formula	space group	case	theory	remark	result
α-alumina	-	Ge substitutional on Al (GeAl), q = -1	HSE06 (partly with r2SCAN force constants) + T-matrix	not checked against measurements; the defect's scattering is probably a little low; a weak resonance can come from the cell's size	phonon-scattering resonance frequency f_res 4.0 THz
SiO adsorbed on the Al/Sc termination of Al3Sc(111)	-	-	optB88-vdW//rev-vdW-DF2	the same calculation in rev-vdW-DF2 missed its lab check	adsorption energy E_ads (negative = bound) -2.60 eV; formation energy E_f with respect to gaseous H2O, SiH4 and H2 -1.37 eV
bixbyite In2O3	Ia-3	Y on In's site, C2-symmetric In site, neutral	GGA-PBEsol	-	radial distance R of the 2 nearest O atoms from Y 2.20 Å; force constant k of the Y–O stretch (2 nearest O atoms) 5.7 eV/Å²; Y–O distance (3rd to 4th nearest O atoms) 2.24 Å; Y–O stretching force constant for the 3rd to 4th nearest O atoms 4.8 eV/Å²; yttrium–oxygen separation for the 5th to 6th closest neighbouring oxygen atoms 2.30 Å; Y–O stretching force constant for the 5th to 6th nearest O atoms 3.4 eV/Å²
O guest atom in an interstitial hole of the asymmetric 86° (8 -9 1 5)/(4 -3 -1 -15) grain boundary of A3 (hcp) Ru	-	ML-potential energy ranking 136 of 143 (1 = lowest energy), solute loading 0.97 atoms per nm²	LAK + Landauer transport	the same calculation in r2SCAN missed its lab check on pure metals' clean boundaries	excess specific resistance relative to the clean boundary 0.030 fΩ m²; specific resistance (resistance × area) 0.852 fΩ m²; average probability that an electron coming from the (8 -9 1 5) grain is reflected 55.4 %; average probability that an electron coming from the (4 -3 -1 -15) grain is reflected 61.3 %; ballistic Landauer conductance per unit area 0.6848 ×10¹⁵ S/m²